Calculations on a neutral actinium monovacancy (VAc) in actinium oxychloride (P4/nmm) (24 atoms/cell) with DD-RSH-CAM yield a theoretical widest band gap in the vicinity of the Fermi level of 2.491 eV, a theoretical energy gap between occupied and unoccupied states of 1.305 eV, a net μ_spin per cell of 3 μB and a largest atomic spin magnetic moment of 0.640 μB.
With AM05, we obtain for O substituting for H (site 1 of 2) in CsMgH3 (R-3m) (11.1% O) a theoretical widest band gap in the vicinity of the Fermi level of 2.941 eV and a theoretical energy gap between occupied and unoccupied states of 0.000 eV.